Calculated properties

4H-silicon carbide in P6$_{3}$mc, no. 186, B–Be complex (B$_{\mathrm{C}}$–Be$_{\mathrm{Si}}$), most favourable atomic arrangement for each defect charge; HSE (remark: not checked against measurements); minimum principal component of the elastic dipole tensor, charge state -2, Fermi level at the valence band maximum (positive for expansion): 0.0 eV; second-largest principal value of the elastic dipole tensor P$_{ij}$ at q = -2 with the Fermi level at the valence band edge (positive sign for expansion): 4.9 eV; highest principal component of the elastic dipole tensor, P$_{max}$ (charge state -2, Fermi level at the valence band maximum, positive for expansion of the host): 13.0 eV
N$_{2}$H$_{4}$(ads) on Ru(0001) (1.9 CH3C5H4/nm² preadsorbed), simulation cell of 1.59 nm² in the surface plane; r2SCAN+rVV10//rev-vdW-DF2 (remark: the same calculation in rev-vdW-DF2 missed its lab check on clean surfaces); adsorption energy E$_{ads}$ (negative = bound): -1.24 eV
the reaction WOF4* → WF4* + O* on Si-terminated tetragonal WSi2(112) precovered with 6.4 Cl per nm², 1.24 nm² cell; optB88-vdW//rev-vdW-DF2 (remark: the same calculation in rev-vdW-DF2 missed its lab check on clean surfaces' barriers; the layer has a lower arrangement that the search missed; the saddle has no imaginary mode on a rigid slab; the surface itself rearranges; may include a further rebuilding of the surface); transition-state energy relative to the gas-phase reactant: 1.11 eV
SiC (polytype 3C, space group F-43m, dopant V, C-site dopant occupancy 3.12%, concentration 1.5×10²¹ cm⁻³), neutral dopants in a periodic supercell, lattice constants fixed at the undoped r2SCAN values, 3m site symmetry, without SOC; r²SCAN (remark: not checked against measurements; its carriers are neither clearly free nor bound; the valence band edge is ill-defined); calculated centroid of the second-lowest majority-spin V-d-derived gap state relative to E$_{VBM}$: 1.36 eV; calculated bottom of the second-lowest majority-spin V d level in the gap (above the valence band edge): 1.00 eV; calculated top of the second-lowest majority-spin V d level in the gap (above the valence band edge): 1.54 eV; filling of the second majority-spin V d level in the gap, counted from the bottom: 100 %; share on V of the second-lowest majority-spin V d level in the gap: 62 %
a-In-Zn-O (cation ratio In:Zn = 5:1), In atom (bonded to 6 O; 3.71 Å from the defect) at an O vacancy with one H 2.8 Å away (charge -1; as H on metal; the missing O was bonded to 2 In and 1 Zn; the metals nearest to the vacant site are In at 1.8 Å, Zn at 1.9 Å, In at 2.5 Å, Zn at 2.7 Å and In at 3.6 Å); HSE06 on r2SCAN geometries (remark: such values missed their lab check, which had only other elements; a learned potential made the glass; it may ionize in a larger cell; metals trap two of the electrons, and in HSE06 such forms are almost never as stable as charge +1); C_Q(¹¹⁵In): -239 MHz
reaction Ni(CH2CHCH2)(Cp)* → Ni(CH2CHCH)(Cp)* + H* on Si-terminated NiSi2(111) precovered with 2.6 N(CH3)2 per nm², simulation cell of 1.15 nm² in the surface plane; r2SCAN+rVV10//rev-vdW-DF2 (remark: the same calculation in rev-vdW-DF2 missed its lab check on clean surfaces' barriers; it binds differently on the clean surface); ΔE$_{TS}$ relative to the clean surface (gas-phase reference for both): 0.60 eV
cadmium sulphide in F$\bar{4}$3m, no. 216, (111)[11$\bar{2}$] shear loading, all other σ$_{ij}$ = 0; r²SCAN; stored elastic energy under 1.4% shear deformation: 0.2 meV/atom; stored elastic energy under 3.5% shear deformation: 1.1 meV/atom; stored elastic energy under 7% shear deformation: 4.2 meV/atom; stored elastic energy under 10.5% shear deformation: 8.9 meV/atom; stored elastic energy under 14% shear deformation: 15.1 meV/atom; stored elastic energy under 17.5% shear deformation: 22.5 meV/atom
an extra He atom in amorphous Ta2N, in one cell, at the most stable site, with nearby atoms Ta 1.98, N 2.37, Ta 2.50 Å away, without zero-point energy; r²SCAN (remark: not checked against measurements; a most stable site has a host atom moved to another place, and a lower one may have been missed; a learned potential made the glass); lowest solution energy per atom vs. He gas: 1.21 eV
m-zirconium dioxide, Cl replacing O (Cl$_{\mathrm{O}}$), C1-symmetric defect at the 3-fold O site, q = 0; HSE06 at r2SCAN's lattice; ⟨d(Cl–Zr)⟩ over 2 Zr neighbors of the defect Cl: 2.432 angstrom
GaAs in F-43m, Sn on Ga's site at the As core of the 90° Shockley partial, Burgers vector 1/6⟨112⟩, line along ⟨110⟩, glide plane (111), core structure: glide set, with the double-period reconstruction, one defect per 16.0 Å of line; r²SCAN; nearest-neighbour distance of Sn in the bulk, charge state +1: 2.60 angstrom; Löwdin partial charge of Sn in the bulk for the +1 charge state: 0.50 e
amorphous In-Ga-Zn oxide (In:Ga:Zn = 2:3:1), Ga atom (bonded to 4 O at 1.78 to 1.87 Å), defect-free, quenched sample 4; HSE06 on r2SCAN geometries (remark: such values missed their lab check; a learned potential made the glass); gallium-71 quadrupolar coupling C_Q: -16.3 MHz
a-Ga-Zn-O (cation ratio Ga:Zn = 1:5), Zn atom (bonded to 4 O; 2.51 Å from the defect) at interstitial H (charge -1; as a hydroxyl; nearest metals Zn at 2.4 Å, Zn at 2.5 Å, Zn at 2.5 Å, Zn at 2.8 Å and Zn at 3.1 Å); r²SCAN (remark: such values missed their lab check; a learned potential made the glass; it may ionize in a larger cell; metals trap two of the electrons, and in HSE06 such forms are almost never as stable as charge +1); C_Q(⁶⁷Zn): -19.3 MHz; electric field gradient asymmetry parameter: 0.74